Computed values

| Crystal | Space group | Theory | Remark | Result |
|---|---|---|---|---|
| orthorhombic Ta11W | Cmmm | PET-OMAD-S (machine-learned potential) | - | isotropic shear modulus μ (Hill approximation) 30.06 GPa; E_Hill 85.48 GPa; VRH Poisson's ratio 0.422; longitudinal acoustic velocity (polycrystalline average) 3.596 km s⁻¹; v_t (polycrystal) 1.321 km s⁻¹; Debye temperature from elastic wave velocities 172.1 K |
| Ni5IrGe3 | Amm2 | MACE-MPA-0 (machine-learned potential) | - | isotropic shear modulus μ (Hill approximation) 59.40 GPa; E_Hill 161.4 GPa; VRH Poisson's ratio 0.358; longitudinal acoustic velocity (polycrystalline average) 5.077 km s⁻¹; v_t (polycrystal) 2.386 km s⁻¹; Debye temperature from elastic wave velocities 345.1 K |
| orthorhombic CoGe3Ni5 | Amm2 | r²SCAN | doubtful | isotropic shear modulus μ (Hill approximation) 65.67 GPa; E_Hill 176.1 GPa; VRH Poisson's ratio 0.341; longitudinal acoustic velocity (polycrystalline average) 5.482 km s⁻¹; v_t (polycrystal) 2.695 km s⁻¹; Debye temperature from elastic wave velocities 397.6 K |
| monoclinic AuS3SrY | P21/m | GGA-PBEsol | - | isotropic shear modulus μ (Hill approximation) 28.80 GPa; E_Hill 74.10 GPa; VRH Poisson's ratio 0.286; longitudinal acoustic velocity (polycrystalline average) 4.096 km s⁻¹; v_t (polycrystal) 2.240 km s⁻¹ |
| orthorhombic AsC2Cl4N3 | Cmcm | rVV10 | - | isotropic shear modulus μ (Hill approximation) 4.36 GPa; E_Hill 11.86 GPa; VRH Poisson's ratio 0.359 |
| tetragonal Ag2CoY3 | P4/mmm | MACE-MPA-0 (machine-learned potential) | - | isotropic shear modulus μ (Hill approximation) 30.85 GPa; E_Hill 80.50 GPa; elastic stiffness c11 119.6 GPa; elastic stiffness c12 43.06 GPa; elastic stiffness c13 50.47 GPa; elastic stiffness c33 94.05 GPa |
| tetragonal AuBi2CuSr4 | P4/mmm | MACE-MPA-0 (machine-learned potential) | - | isotropic shear modulus μ (Hill approximation) 15.65 GPa; E_Hill 39.39 GPa; elastic stiffness c11 46.73 GPa; elastic stiffness c12 22.49 GPa; elastic stiffness c13 12.47 GPa; elastic stiffness c33 56.29 GPa |
| Mo2Cu3Ni3 | P-6m2 | PET-OMat-S (machine-learned potential) | - | isotropic shear modulus μ (Hill approximation) 56.64 GPa; E_Hill 154.6 GPa; elastic stiffness c11 263.3 GPa; elastic stiffness c12 175.4 GPa; elastic stiffness c13 130.9 GPa; elastic stiffness c33 320.9 GPa |